Simulation summary

With SevenNet-0 (machine-learned potential), we obtain for Zr3TiN4 (Pmm2) a formation enthalpy of -1.64 eV per atom.

Calculations on cubic ZnS ((110) biaxial strain, ε = +2%) with AM05 yield a calculated minimum direct energy gap of 1.900 eV. In experiments on unstrained ZnS (cubic, F-43m), the band gap is 3.8 eV (single crystal).